DFT results

Task: estimate the LAK on r2SCAN geometries result for a Ga atom (with a share of the trapped electrons; neighbours O at 1.90, 1.91 and 1.95 Å; nearest metal In at 2.73 Å; 2.55 Å from the defect) at an O vacancy holding one H (charge -1; as H on metal; the missing O was bonded to 3 Ga; nearest metals Ga at 1.9 Å, Ga at 2.4 Å, Ga at 2.5 Å, Ga at 2.7 Å and Zn at 3.4 Å) in InGaZnO4 (amorphous, quench rate = 3 K/ps) (remark: such values missed their lab check; a learned potential made the glass; it may ionize in a larger cell; metals trap two of the electrons, and in HSE06 such forms are almost never as stable as charge +1; the sign means little, as η is near 1).
Answer: gallium-71 quadrupolar coupling C_Q -16.0 MHz and η (EFG) 0.99